Within LDA, In substituting for Hg in AgCuHgGeSe4 (I-4) (1 in 4) (remark: doubtful: it includes the strain energy of another functional's geometry) is found to have a substitution energy of -0.31 eV.
CdHg2SSe2 (Cmc2_1) was studied in HISS, where its calculated smallest direct gap equals 0.974 eV and its hole mass (harmonic mean over directions) equals 0.214 m_e.